formula  case  functional  remark  result
the aqueous cleavage of the In-O bond of InF2(H2O)-OIn(OH)2(H2O) (a cluster model of In2O3) by HF2⁻  3 further explicit waters, etchant at 1 mol/L, a path on which the metal first binds the new group  r2SCAN-D4/SMD//B3LYP-D4  this method missed its lab check; in ωB97M-V/SMD it lies below a neighboring minimum, so is no barrier from that side; includes the metal's uptake of water; the metal may hold too few waters; forms with a further bridge, which can be much lower, were left out  Gibbs energy of the third transition state relative to the separated reactants (2 H transfers, 25 °C) -87.4 kJ/mol
the aqueous cleavage of the Si-N bond of Si(CH3)2(NH2)-NHSiH3 (a cluster model of SiCN) by HF with HCl  3 further explicit waters, etchant at 1 mol/L, its parts already together, associative path  r2SCAN-D4/SMD//B3LYP-D4  this method missed its lab check; the vibrations don't confirm a saddle  Gibbs energy of the third transition state relative to the separated reactants (Si-N breaks, 25 °C) -52.1 kJ/mol
aqueous cleavage of the Ge-Ge bond of Ge(OGeH3)3-GeH3 (a cluster model of germanium under its native oxide) by F⁻  3 extra explicit H2O, [etchant] = 1 M, associative pathway  ωB97M-V/C-PCM//B3LYP-D4  this method missed its lab check; the vibrations don't confirm a saddle  Gibbs energy of the third transition state relative to the separated reactants (Ge-O forms, 25 °C) 129.1 kJ/mol
aqueous Ga-Sb scission with H3PO4 as the etching species (Ga(OH)2(H2O)-SbH2 cluster for GaSb)  3 added explicit waters, c(etchant) = 1 mol/L, via initial addition of the new group to the metal  ωB97M-V/SMD//B3LYP-D4  this method missed its lab check; in ωB97M-V/SMD it lies below a neighboring minimum, so is no barrier from that side; the vibrations don't confirm a saddle; includes the metal's uptake of water; the metal may hold too few waters  Gibbs energy of the third transition state relative to the separated reactants (Ga-Sb breaks, 25 °C) 12.2 kJ/mol